Relaxed structures from a DFT study of interstitial N at the Si core of the 90° Shockley partial in SiC (F-43m)

They can include metastable forms and reference structures, such as a clean host or a free molecule. Learned potentials proposed many of the starting structures, and made any amorphous part.

The defect in the dipole's cell (C288NSi288, charge -1), relaxed in r2SCAN:
577
Lattice="15.0888 -15.1411 0.0158 16.9147 15.1411 -0.0209 0 0 12.3218" pbc="T T T"
C 17.404 -10.407 0.01
Si 19.159 -9.761 0.019
C 8.439 -7.889 0.01
C 13.819 -7.882 0.007
C 19.14 -7.884 0.018
Si 15.605 -7.255 0.009
Si 20.906 -7.259 0.023
Si 10.233 -7.238 0.007
C 15.636 -5.366 0.008
C 20.923 -5.385 0.019
C 10.255 -5.323 0.004
Si 22.693 -4.785 0.03
Si 12.075 -4.705 0.011
Si 17.424 -4.737 0.009
C 22.747 -2.9 0.028
C 27.841 -2.915 0.005
C 12.164 -2.81 0.02
C 17.53 -2.849 0.002
Si 14.013 -2.196 0.013
C 14.274 -0.311 0.017
Si 16.085 0.322 -0.001
C 16.281 2.21 0.005
C 27.271 2.158 0.001
C 11.064 2.329 0.02
Si 18.082 2.838 -0.002
Si 12.824 2.89 0.016
C 18.155 4.73 0.002
C 23.55 4.677 0.025
C 7.584 4.794 -0.003
C 12.865 4.761 0.017
Si 19.95 5.348 0.004
Si 25.351 5.327 -0.001
Si 9.35 5.394 0.007
Si 14.631 5.374 0.009
C 9.34 7.247 0.009
C 19.963 7.246 -0.001
C 14.633 7.254 0.009
Si 11.104 7.857 0.027
Si 16.397 7.883 -0.001
Si 21.751 7.876 0.001
C 16.356 9.772 -0.008
C 21.72 9.777 -0.015
Si 12.823 10.358 0.006
Si 18.119 10.403 -0.016
Si 23.543 2.753 0.062
C 11.078 9.719 0.052
Si 24.516 -2.321 0.171
Si 10.86 0.484 0.158
C 25.055 -0.498 0.603
Si 8.675 0.482 1.122
C 26.59 -0.492 1.311
C 13.06 -12.935 1.539
Si 14.824 -12.298 1.542
C 14.742 -10.408 1.545
Si 11.13 -9.801 1.549
Si 16.511 -9.776 1.548
C 11.124 -7.883 1.549
C 16.49 -7.89 1.549
Si 12.924 -7.25 1.549
C 7.532 -5.32 1.538
Si 14.763 -4.729 1.548
Si 9.344 -4.65 1.524
C 20.142 -2.871 1.545
C 3.789 -2.844 1.529
C 14.872 -2.84 1.549
C 9.351 -2.698 1.49
Si 5.563 -2.202 1.525
Si 16.691 -2.206 1.542
C 22.168 -0.383 1.49
C 5.316 -0.308 1.53
C 16.95 -0.321 1.52
Si 3.492 0.319 1.528
Si 18.765 0.308 1.496
Si 30.181 0.312 1.5
C 3.291 2.21 1.528
C 18.967 2.197 1.529
C 8.482 2.316 1.499
Si 26.269 2.727 1.548
Si 15.434 2.85 1.547
Si 20.796 2.8 1.533
Si 5.032 2.856 1.53
C 15.499 4.739 1.548
C 20.847 4.703 1.541
C 26.244 4.665 1.535
Si 6.714 5.379 1.548
Si 17.278 5.363 1.543
C 22.661 7.239 1.544
C 17.286 7.255 1.54
Si 19.064 7.878 1.536
C 13.711 9.754 1.549
C 19.024 9.773 1.527
Si 15.459 10.396 1.533
Si 20.8 10.402 1.523
C 15.368 12.282 1.517
Si 17.108 12.927 1.51
C 16.901 14.819 1.499
C 20.052 -10.404 1.552
C 21.78 -7.898 1.562
Si 18.261 -7.257 1.553
Si 23.545 -7.292 1.563
Si 7.539 -7.244 1.55
C 12.956 -5.35 1.551
C 18.286 -5.375 1.55
C 23.537 -5.444 1.566
Si 20.059 -4.755 1.555
Si 25.286 -4.834 1.629
Si 21.916 -2.272 1.557
Si 26.96 -2.327 1.552
Si 11.292 -2.138 1.555
C 11.699 -0.274 1.623
Si 13.49 0.338 1.576
C 13.653 2.229 1.557
Si 10.22 2.957 1.552
C 10.228 4.806 1.555
Si 22.653 5.32 1.563
Si 11.998 5.39 1.557
C 11.99 7.252 1.564
Si 13.749 7.877 1.551
C 25.258 -2.991 1.716
C 24.385 2.106 1.654
Si 23.916 0.232 1.867
C 8.091 -0.297 2.745
Si 8.331 -2.152 3.004
C 29.28 -0.335 2.998
Si 21.337 0.268 3.021
Si 27.401 0.266 2.956
Si 6.22 0.365 3.037
Si 14.462 12.918 3.049
C 15.731 -12.931 3.078
Si 17.486 -12.298 3.081
C 12.051 -10.421 3.085
C 17.405 -10.413 3.086
Si 13.835 -9.78 3.084
Si 19.162 -9.779 3.089
C 8.437 -7.889 3.091
C 13.819 -7.886 3.086
C 19.135 -7.902 3.091
Si 15.604 -7.256 3.087
Si 20.896 -7.28 3.095
Si 10.227 -7.224 3.085
C 15.638 -5.367 3.088
C 20.899 -5.421 3.094
C 10.24 -5.29 3.078
Si 22.663 -4.845 3.099
Si 6.595 -4.713 3.079
Si 12.068 -4.698 3.088
Si 17.424 -4.736 3.088
C 22.67 -3.02 3.093
C 17.528 -2.85 3.084
C 27.845 -2.9 3.099
C 6.522 -2.822 3.061
C 12.153 -2.803 3.091
Si 2.862 -2.214 3.07
Si 14.023 -2.185 3.089
Si 19.317 -2.224 3.082
C 2.644 -0.322 3.057
C 14.343 -0.307 3.09
C 19.545 -0.336 3.059
Si 0.838 0.318 3.054
Si 16.129 0.321 3.075
C 5.924 2.236 3.068
C 16.299 2.213 3.081
C 21.661 2.154 3.097
C 27.246 2.164 3.059
C 11.061 2.322 3.1
Si 18.095 2.837 3.075
Si 29.036 2.821 3.053
Si 7.651 2.874 3.092
Si 12.828 2.895 3.097
C 18.161 4.73 3.08
C 23.547 4.677 3.125
C 7.608 4.756 3.087
C 12.868 4.768 3.097
Si 19.955 5.346 3.081
Si 25.351 5.325 3.082
Si 9.353 5.407 3.092
Si 14.635 5.378 3.089
C 19.964 7.245 3.077
C 9.338 7.259 3.093
C 14.634 7.256 3.089
Si 11.108 7.855 3.11
Si 16.399 7.885 3.081
Si 21.752 7.874 3.079
C 11.087 9.706 3.133
C 16.356 9.772 3.074
C 21.722 9.777 3.065
Si 12.824 10.363 3.095
Si 18.118 10.401 3.067
C 18.02 12.291 3.053
Si 10.938 0.459 3.154
Si 23.532 2.755 3.183
Si 24.35 -2.346 3.269
N 9.304 0.011 3.561
C 23.842 -0.514 3.731
C 22.302 -0.503 4.407
C 26.733 -0.379 4.542
C 13.044 -12.938 4.613
Si 14.817 -12.301 4.615
C 14.738 -10.411 4.623
C 20.053 -10.4 4.626
Si 11.148 -9.777 4.626
Si 16.509 -9.778 4.623
C 11.134 -7.868 4.622
C 16.487 -7.892 4.627
C 21.781 -7.889 4.635
Si 18.258 -7.26 4.627
Si 7.537 -7.243 4.633
Si 12.929 -7.243 4.624
C 18.282 -5.381 4.629
C 7.528 -5.319 4.623
C 12.96 -5.347 4.623
Si 20.054 -4.767 4.63
Si 14.765 -4.726 4.627
Si 9.331 -4.637 4.619
C 20.129 -2.894 4.626
C 3.796 -2.842 4.612
C 14.874 -2.838 4.627
C 9.32 -2.672 4.605
Si 21.898 -2.328 4.615
Si 26.955 -2.27 4.629
Si 5.572 -2.197 4.6
Si 16.691 -2.203 4.625
Si 11.289 -2.111 4.623
C 5.327 -0.304 4.562
C 11.772 -0.252 4.634
C 16.941 -0.318 4.626
Si 3.5 0.322 4.58
Si 13.531 0.347 4.631
Si 18.742 0.313 4.608
Si 30.154 0.31 4.556
C 3.293 2.212 4.6
C 13.672 2.24 4.632
C 18.954 2.203 4.621
Si 20.777 2.815 4.622
Si 26.34 2.807 4.632
Si 5.031 2.86 4.604
Si 15.448 2.856 4.624
Si 10.241 2.99 4.648
C 15.507 4.744 4.627
C 20.841 4.714 4.627
C 26.28 4.71 4.618
C 10.237 4.827 4.634
Si 22.646 5.332 4.647
Si 6.713 5.388 4.617
Si 12.007 5.402 4.64
Si 17.284 5.366 4.622
C 22.658 7.246 4.626
C 11.994 7.259 4.648
C 17.29 7.257 4.621
Si 13.754 7.88 4.632
Si 19.067 7.879 4.617
C 13.715 9.751 4.629
C 19.027 9.774 4.608
Si 15.46 10.4 4.613
Si 20.804 10.404 4.605
C 15.366 12.288 4.595
Si 17.106 12.93 4.589
C 16.887 14.821 4.558
Si 23.546 -7.28 4.65
C 23.54 -5.426 4.653
Si 25.296 -4.822 4.689
C 25.273 -2.972 4.741
C 24.559 2.141 4.739
C 8.492 2.355 4.701
Si 24.986 0.26 4.95
Si 8.922 0.599 5.136
C 10.252 -5.311 6.147
C 2.638 -0.314 6.12
C 19.633 -0.34 6.108
C 29.362 -0.338 6.113
Si 0.824 0.319 6.122
Si 6.045 0.348 6.141
Si 21.509 0.258 6.052
Si 27.567 0.265 6.074
Si 10.979 0.537 6.122
C 21.692 2.155 6.139
Si 29.047 2.832 6.146
C 21.722 9.78 6.15
Si 18.122 10.406 6.148
C 18.024 12.296 6.134
Si 14.467 12.91 6.136
C 15.722 -12.93 6.152
Si 17.477 -12.295 6.153
C 12.055 -10.413 6.166
C 17.404 -10.406 6.16
Si 13.838 -9.776 6.165
Si 19.159 -9.758 6.158
C 8.439 -7.886 6.174
C 13.819 -7.881 6.166
C 19.14 -7.881 6.165
Si 15.605 -7.254 6.167
Si 20.905 -7.255 6.173
Si 10.232 -7.231 6.16
C 15.637 -5.365 6.169
C 20.923 -5.382 6.174
Si 22.694 -4.783 6.19
Si 6.592 -4.707 6.162
Si 12.074 -4.699 6.158
Si 17.425 -4.736 6.169
C 22.747 -2.899 6.189
C 27.842 -2.912 6.166
C 6.513 -2.816 6.154
C 12.166 -2.805 6.153
C 17.53 -2.848 6.166
Si 2.868 -2.205 6.152
Si 14.02 -2.19 6.164
Si 19.328 -2.221 6.158
Si 8.305 -2.139 6.159
C 14.311 -0.308 6.181
Si 16.104 0.324 6.167
C 5.892 2.247 6.157
C 16.291 2.214 6.168
C 27.271 2.159 6.16
C 11.116 2.387 6.183
Si 18.088 2.841 6.161
Si 23.543 2.754 6.225
Si 12.861 2.922 6.178
Si 7.592 2.971 6.184
C 18.159 4.733 6.165
C 23.55 4.678 6.187
C 7.581 4.816 6.176
C 12.884 4.785 6.176
Si 19.953 5.35 6.165
Si 25.351 5.329 6.162
Si 9.35 5.407 6.178
Si 14.644 5.388 6.17
C 19.965 7.249 6.161
C 9.34 7.257 6.176
C 14.64 7.264 6.171
Si 11.105 7.863 6.191
Si 16.403 7.89 6.162
Si 21.753 7.879 6.163
C 11.079 9.723 6.214
C 16.359 9.777 6.154
Si 12.825 10.361 6.168
Si 24.517 -2.321 6.332
C 7.805 -0.294 6.254
C 25.055 -0.497 6.764
C 26.591 -0.49 7.472
C 9.394 -2.743 7.642
C 16.898 14.822 7.649
C 13.058 -12.934 7.697
Si 14.822 -12.296 7.697
C 14.742 -10.407 7.703
C 20.033 -10.366 7.698
Si 11.131 -9.8 7.707
Si 16.512 -9.775 7.704
C 11.125 -7.882 7.704
C 16.491 -7.889 7.707
C 21.772 -7.868 7.718
Si 18.262 -7.257 7.708
Si 23.544 -7.282 7.726
Si 7.54 -7.237 7.715
Si 12.924 -7.247 7.707
C 18.287 -5.375 7.709
C 23.538 -5.437 7.729
C 7.541 -5.306 7.701
C 12.953 -5.345 7.706
Si 20.06 -4.754 7.714
Si 9.357 -4.665 7.681
Si 14.762 -4.727 7.708
C 20.142 -2.871 7.706
C 3.803 -2.833 7.702
C 14.865 -2.837 7.711
Si 21.916 -2.271 7.719
Si 26.961 -2.326 7.713
Si 16.686 -2.207 7.706
Si 5.574 -2.149 7.698
Si 11.295 -2.141 7.675
C 22.169 -0.383 7.654
C 5.214 -0.281 7.682
C 11.634 -0.26 7.69
C 16.938 -0.321 7.698
Si 3.443 0.329 7.681
Si 13.457 0.343 7.702
Si 18.76 0.309 7.667
Si 30.18 0.313 7.655
C 3.261 2.222 7.681
C 13.655 2.228 7.716
C 18.965 2.198 7.695
C 8.452 2.348 7.717
Si 26.27 2.728 7.709
Si 15.436 2.849 7.71
Si 20.796 2.801 7.696
Si 4.984 2.904 7.676
Si 10.215 2.93 7.719
C 15.501 4.739 7.71
C 20.849 4.706 7.704
C 26.245 4.665 7.696
C 10.223 4.79 7.719
Si 22.654 5.324 7.726
Si 6.693 5.423 7.7
Si 11.994 5.384 7.717
Si 17.28 5.365 7.705
C 11.988 7.248 7.726
C 22.664 7.246 7.706
C 17.29 7.257 7.702
Si 13.748 7.876 7.712
Si 19.069 7.884 7.699
C 13.71 9.753 7.711
C 19.032 9.779 7.691
Si 15.459 10.396 7.695
Si 20.81 10.418 7.687
C 15.367 12.282 7.678
Si 17.106 12.929 7.671
Si 25.287 -4.831 7.792
C 24.385 2.106 7.816
C 25.259 -2.989 7.878
Si 8.152 0.525 7.886
Si 23.916 0.233 8.029
Si 27.403 0.267 9.117
C 15.717 -12.928 9.239
Si 17.468 -12.29 9.241
C 12.052 -10.419 9.245
C 17.398 -10.406 9.247
Si 13.837 -9.779 9.244
C 13.819 -7.884 9.246
Si 15.605 -7.257 9.248
Si 10.233 -7.232 9.245
C 15.636 -5.367 9.249
C 10.248 -5.308 9.238
Si 12.067 -4.695 9.246
Si 17.424 -4.739 9.25
Si 6.645 -4.645 9.241
C 17.525 -2.853 9.247
C 12.141 -2.79 9.249
C 6.633 -2.67 9.229
Si 2.854 -2.205 9.23
Si 19.316 -2.226 9.244
Si 8.591 -2.122 9.222
C 2.601 -0.314 9.214
C 9.126 -0.296 9.207
C 19.543 -0.339 9.224
C 29.283 -0.334 9.159
Si 0.815 0.32 9.213
Si 16.083 0.322 9.243
Si 21.336 0.267 9.184
Si 6.062 0.513 9.207
C 16.286 2.21 9.247
C 27.248 2.164 9.22
C 5.832 2.366 9.224
Si 18.088 2.837 9.239
Si 29.037 2.821 9.214
Si 7.572 3.003 9.238
C 18.161 4.732 9.242
C 7.579 4.839 9.242
Si 25.352 5.325 9.243
Si 14.623 5.363 9.249
Si 19.958 5.353 9.243
C 14.628 7.246 9.25
C 19.975 7.26 9.238
Si 16.395 7.88 9.242
Si 21.768 7.898 9.241
C 16.354 9.768 9.235
C 21.756 9.822 9.227
Si 18.118 10.401 9.228
C 18.015 12.29 9.213
Si 14.462 12.918 9.209
Si 19.152 -9.763 9.25
C 8.44 -7.889 9.252
C 19.131 -7.891 9.253
Si 20.891 -7.266 9.259
C 20.897 -5.413 9.257
Si 22.662 -4.841 9.262
C 22.671 -3.017 9.255
C 27.845 -2.9 9.26
Si 14.004 -2.19 9.25
C 14.25 -0.306 9.261
Si 10.854 0.366 9.261
C 11.024 2.246 9.254
C 21.661 2.154 9.259
Si 23.533 2.756 9.345
Si 12.799 2.859 9.254
C 12.851 4.74 9.256
C 23.548 4.678 9.287
Si 9.349 5.41 9.254
C 9.34 7.261 9.256
Si 11.108 7.854 9.272
C 11.088 9.705 9.295
Si 12.823 10.361 9.256
Si 24.351 -2.345 9.43
C 23.843 -0.514 9.893
Si 8.15 0.538 10.514
C 22.304 -0.503 10.568
C 26.735 -0.379 10.703
C 5.197 -0.282 10.724
Si 3.436 0.329 10.748
Si 30.153 0.31 10.721
Si 17.101 12.928 10.749
C 16.884 14.822 10.728
C 13.043 -12.938 10.777
Si 14.815 -12.301 10.781
C 14.738 -10.41 10.787
C 20.035 -10.369 10.802
Si 11.149 -9.779 10.788
Si 16.509 -9.778 10.79
C 11.135 -7.871 10.786
C 16.487 -7.892 10.791
C 21.775 -7.871 10.803
Si 18.258 -7.262 10.795
Si 23.545 -7.278 10.812
Si 7.54 -7.24 10.791
Si 12.929 -7.242 10.786
C 18.282 -5.383 10.793
C 23.54 -5.424 10.813
C 7.541 -5.31 10.783
C 12.956 -5.342 10.786
Si 20.054 -4.768 10.795
Si 25.296 -4.822 10.849
Si 9.356 -4.674 10.792
Si 14.763 -4.727 10.789
C 20.129 -2.895 10.788
C 3.8 -2.837 10.764
C 9.392 -2.753 10.803
C 14.864 -2.838 10.789
Si 21.899 -2.328 10.777
Si 26.956 -2.27 10.791
Si 16.683 -2.207 10.785
Si 5.57 -2.15 10.752
Si 11.284 -2.148 10.819
C 16.917 -0.321 10.782
Si 13.421 0.34 10.819
Si 18.731 0.312 10.766
C 3.262 2.222 10.768
C 13.638 2.222 10.796
C 18.95 2.202 10.781
C 8.446 2.35 10.757
Si 15.425 2.844 10.787
Si 20.775 2.815 10.783
Si 26.341 2.806 10.794
Si 4.986 2.902 10.778
Si 10.206 2.914 10.789
C 15.495 4.734 10.788
C 20.841 4.716 10.787
C 26.281 4.709 10.778
C 10.222 4.777 10.789
Si 22.647 5.334 10.806
Si 6.697 5.415 10.788
Si 11.99 5.375 10.799
Si 17.276 5.361 10.783
C 11.987 7.241 10.807
C 17.287 7.253 10.781
C 22.661 7.251 10.786
Si 13.747 7.868 10.792
Si 19.067 7.881 10.778
C 13.712 9.743 10.789
C 19.031 9.775 10.767
Si 15.457 10.395 10.773
Si 20.809 10.415 10.764
C 15.362 12.285 10.756
C 25.274 -2.971 10.902
C 11.572 -0.265 10.865
C 24.56 2.14 10.899
Si 24.988 0.26 11.112
C 7.768 -0.307 12.079
Si 21.509 0.257 12.209
Si 27.568 0.265 12.237
C 15.722 -12.931 12.322
Si 17.477 -12.296 12.328
C 12.055 -10.414 12.329
Si 13.838 -9.777 12.329
Si 6.59 -4.712 12.32
C 6.508 -2.822 12.302
Si 2.863 -2.207 12.307
Si 19.327 -2.222 12.317
Si 8.299 -2.145 12.258
C 2.633 -0.316 12.309
C 19.632 -0.341 12.262
C 29.362 -0.339 12.278
Si 0.822 0.317 12.301
Si 6.021 0.337 12.259
C 5.888 2.238 12.296
C 21.692 2.155 12.298
Si 29.047 2.831 12.31
Si 7.597 2.942 12.307
C 18.02 12.293 12.291
Si 14.467 12.908 12.298
